First-principles data

The (101) surface of L10 NiPt [P4/mmm] was studied in DFT-r2SCAN, where its adsorption energy of whole H2S in r2SCAN equals -0.57 eV.